Within harmonic transition-state theory on r²SCAN+rVV10//rev-vdW-DF2, the elementary step HCOOH(ads) → HCOO(ads) + H(ads) on Mo(110) at a toluene precoverage of 1.1 nm⁻² (periodic surface cell of 1.75 square nanometres) (remark: the same calculation in rev-vdW-DF2 missed its lab check on clean surfaces' barriers; any barrier to entering the layer is left out) is found to have a log10 of the reaction probability per collision from the gas (300 °C, if the layer doesn't block it) of 0.0.

HCOOH* → HCOO* + H* on Ru(101̄5) precovered with 8.9 CO/nm² (periodic surface cell of 1.35 square nanometres) was studied in harmonic transition-state theory on optB88-vdW//rev-vdW-DF2 (remark: the same calculation in rev-vdW-DF2 missed its lab check on clean surfaces' barriers; the search may have missed a lower arrangement of the layer; any barrier to entering the layer is left out), where its log10 of the reaction probability per collision from the gas (300 °C, if the layer doesn't block it) equals -0.4.

the reaction CH3CH(CH3)OH* → CH3C(CH3)OH* + H* on Ir(111) precovered with 1.9 (MeCp) per nm² (1.61 nm² cell) was studied in harmonic transition-state theory on rev-vdW-DF2 (remark: this method missed its lab check on clean surfaces' barriers; any barrier to entering the layer is left out; may be too fast, as any rise to the separated fragments isn't counted), where its log10 of the reaction probability per collision from the gas (300 °C, if the layer doesn't block it) equals -3.7.

Within harmonic transition-state theory on rev-vdW-DF2, H₂O* → OH* + H* on Rh(211) precovered with 2.8 CH₂CHCH₂/nm² (periodic surface cell of 1.07 square nanometres) (remark: this method missed its lab check on clean surfaces' barriers; any barrier to entering the layer is left out) is found to have a log10 of the reaction probability per collision from the gas (300 °C, if the layer doesn't block it) of -4.1.